Calculated properties

We ran DFT (r2SCAN) on ditantalum silicide (space group P6_3/mmc, No. 194) and found that its enthalpy of formation is -0.22 eV per atom. In the lab, Ta2Si (I4/mcm) shows a formation enthalpy of -125.6 kJ/mol, or -0.4339 eV/atom (298 K). When ScHf3Zr2 intermetallic (space group P-62m, No. 189) is calculated with MACE-MPA-0 (machine-learned potential), the enthalpy of formation is -0.01 eV per atom. We ran rSCAN on ordered Sn0.375Ge0.625 (space group R3m, No. 160) (remark: doubtful: it includes the strain energy of another functional's geometry) and found that its enthalpy of formation is 0.09 eV per atom. We ran PET-OMat-S (machine-learned potential) on Ta3Co2Cu intermetallic (space group P-3m1, No. 164) and found that its enthalpy of formation is -0.02 eV per atom. When Pb3ZnSTe3 (space group R3m, No. 160) is calculated with MS2 (remark: doubtful: it includes the strain energy of another functional's geometry), the enthalpy of formation is -0.32 eV per atom. We ran r2SCAN+D3(BJ) on NbPd3Zn2 intermetallic (space group P4/mmm, No. 123) and found that its enthalpy of formation is -0.52 eV per atom. When MgSbSe2I (space group C2/m, No. 12) is calculated with DFT-PBEsol, the enthalpy of formation is -0.77 eV per atom. When IrRh intermetallic (space group R-3m, No. 166) is calculated with hybrid DFT (HSE06) (remark: doubtful: it includes the strain energy of another functional's geometry), the enthalpy of formation is -0.02 eV per atom. We ran PBEsol+D3 on Mg4Cd2Te5Se (space group P1, No. 1) (remark: doubtful: it includes the strain energy of another functional's geometry) and found that its enthalpy of formation is -0.68 eV per atom. We ran TM on Sc2PdAu intermetallic (space group Fm-3m, No. 225) and found that its enthalpy of formation is -0.76 eV per atom. We ran PET-OMAD-S (machine-learned potential) on V2MoAu (space group P4/mmm) and found that its enthalpy of formation is -0.08 eV per atom. When Cu2CdPbS2Se2 (space group Fmm2, No. 42) is calculated with DFT (r2SCAN), the enthalpy of formation is -0.41 eV per atom. We ran DFT (LDA) on YMn2Ge2 (space group I4/mmm) and found that its enthalpy of formation is -0.48 eV per atom. We ran hybrid DFT (HSE06) on Li3Ga (space group Fm-3m) (remark: doubtful: it includes the strain energy of another functional's geometry) and found that its enthalpy of formation is -0.21 eV per atom. We ran DFT (r2SCAN) on Mg2Cu3PtZn6 intermetallic (space group Imm2, No. 44) and found that its enthalpy of formation is -0.22 eV per atom. We ran DFT-PBEsol on ZrCoGa5 intermetallic (space group P4/mmm, No. 123) and found that its enthalpy of formation is -0.47 eV per atom.